First-principles data

Pd3Si-terminated Fe2P-type Pd2Si(0001) / 7 atomic planes of Ta-terminated rock-salt TaN(111) / Pd3Si-terminated Fe2P-type Pd2Si(0001) junction, listed from the bottom up, matched at 1:4:1 surface cells, strained by up to 2.7%, each crystal's close-packed rows turned from the last one's by 9° then 9°, the two leads aligned | r2SCAN (remark: an idealized interface; a layer is distorted or partly rebuilt; a lower structure may exist) | interfacial separation between TaN and the underlying Pd2Si: 2.14 angstrom | minimum Si–N separation across the lower Pd2Si/TaN interface: 3.59 angstrom | minimum Si–Ta separation across the lower Pd2Si/TaN interface: 2.73 angstrom | minimum Pd–N separation across the lower Pd2Si/TaN interface: 3.31 angstrom | minimum Pd–Ta separation across the lower Pd2Si/TaN interface: 2.65 angstrom